{"formula": "LaTaO4", "sg": "P21/c", "xc": "r²SCAN", "valence-band separation Ev1 − Ev2 [eV]": 0.21}
{"formula": "Cu6TiMoSe8", "sg": "P-42m", "xc": "r²SCAN", "imaginary dielectric function ε2 (interband only) at 3 eV": 8.2, "imaginary dielectric function ε2 (interband only) at 5 eV": 4.9}